At the r2SCAN level, a titanium-for-lithium substitution (Ti_Li) in rhombohedral LN (R3c) shows a Ti–O nearest-neighbour bond length for charge +3 of 1.90 Å, an off-center distance of the Ti dopant, charge state +3 of 0.05 Å, a Ti–O nearest-neighbour bond length for charge +2 of 1.96 Å, an off-center distance of the Ti dopant, charge state +2 of 0.11 Å, a Ti–O nearest-neighbour bond length for charge +1 of 1.96 Å and an off-center distance of the Ti dopant, charge state +1 of 0.23 Å.
At the HSE06 level, Ti on Ta's site in ferroelectric LiTaO3 (R3c) (remark: this charge state isn't settled) shows a Ti–O nearest-neighbour bond length for charge -2 of 1.93 Å and an off-center distance of the Ti dopant, charge state -2 of 0.06 Å.
At the r2SCAN level, a titanium-for-yttrium substitution (Ti_Y) in yttrium aluminum garnet (Y3Al5O12) shows a Ti–O nearest-neighbour bond length for charge -1 of 2.30 Å and an off-center distance of the Ti dopant, charge state -1 of 0.02 Å.
According to DD-RSH-CAM, a titanium interstitial (Ti_i) in B-tantala has a Ti–O nearest-neighbour bond length for charge +4 of 1.84 Å, a Ti–O nearest-neighbour bond length for charge +3 of 1.91 Å, a Ti–O nearest-neighbour bond length for charge +2 of 2.00 Å, a Ti–O nearest-neighbour bond length for charge +1 of 2.01 Å and a Ti–O nearest-neighbour bond length for charge 0 of 2.03 Å.
At the HSE06 level, a titanium-for-zirconium substitution (Ti_Zr) in monoclinic zirconium dioxide (P21/c) (remark: this charge state isn't settled) shows a Ti–O nearest-neighbour bond length for charge -2 of 2.14 Å and an off-center distance of the Ti dopant, charge state -2 of 0.06 Å.
At the HSE06 level, a titanium-for-beryllium substitution (Ti_Be) in wurtzite beryllia shows a Ti–O nearest-neighbour bond length for charge -1 of 1.97 Å, an off-center distance of the Ti dopant, charge state -1 of 0.23 Å, a Ti–O nearest-neighbour bond length for charge -4 of 1.93 Å and an off-center distance of the Ti dopant, charge state -4 of 0.46 Å.
According to DD-RSH-CAM, a titanium interstitial (Ti_i) in rock-salt magnesia has a Ti–O nearest-neighbour bond length for charge +3 of 1.92 Å, a Ti–O nearest-neighbour bond length for charge +2 of 1.84 Å, a Ti–O nearest-neighbour bond length for charge +1 of 1.97 Å and a Ti–O nearest-neighbour bond length for charge 0 of 1.76 Å.
According to HSE06, a titanium interstitial (Ti_i) in rhombohedral yttrium oxyfluoride has a Ti–O nearest-neighbour bond length for charge +4 of 1.82 Å, a Ti–O nearest-neighbour bond length for charge +3 of 2.01 Å, a Ti–O nearest-neighbour bond length for charge +2 of 2.17 Å, a Ti–O nearest-neighbour bond length for charge +1 of 2.21 Å and a Ti–O nearest-neighbour bond length for charge 0 of 2.28 Å.
According to r2SCAN, a titanium-for-gallium substitution (Ti_Ga) in rhombohedral ZnInGaO4 (indium gallium zinc oxide) (R3m) has a Ti–O nearest-neighbour bond length for charge +1 of 1.87 Å and an off-center distance of the Ti dopant, charge state +1 of 0.02 Å.
According to DD-RSH-CAM, Ti on Zr's site in HfZrO4 (Cmmm) has a Ti–O nearest-neighbour bond length for charge +2 of 1.83 Å, an off-center distance of the Ti dopant, charge state +2 of 0.31 Å, a Ti–O nearest-neighbour bond length for charge +1 of 1.84 Å, an off-center distance of the Ti dopant, charge state +1 of 0.23 Å, a Ti–O nearest-neighbour bond length for charge 0 of 1.96 Å and an off-center distance of the Ti dopant, charge state 0 of 0.03 Å.
At the DD-RSH-CAM level, a titanium interstitial (Ti_i) in alpha-quartz germania shows a Ti–O nearest-neighbour bond length for charge +4 of 1.66 Å, a Ti–O nearest-neighbour bond length for charge +3 of 1.75 Å, a Ti–O nearest-neighbour bond length for charge +1 of 1.76 Å and a Ti–O nearest-neighbour bond length for charge 0 of 1.74 Å.
According to DD-RSH-CAM, interstitial Ti in HfO2 (P42/nmc) has a Ti–O nearest-neighbour bond length for charge +4 of 1.89 Å, a Ti–O nearest-neighbour bond length for charge +3 of 1.91 Å, a Ti–O nearest-neighbour bond length for charge +2 of 2.09 Å, a Ti–O nearest-neighbour bond length for charge +1 of 2.14 Å and a Ti–O nearest-neighbour bond length for charge 0 of 2.15 Å.